Calculated properties

Q: What does r2SCAN+rVV10 give for acetic acid adsorbed on Si(111), with one CH3 on each top Si atom (coverage 0.87 per nm², intact)?
A: The shortest nonbonded distance from H of the adsorbed species to C of the substrate surface is 2.63 angstrom, the largest C-O bond length change upon adsorption is -0.003 angstrom, the largest O-H bond length change upon adsorption is 0.002 angstrom and the largest C-H bond length change upon adsorption is 0.001 angstrom.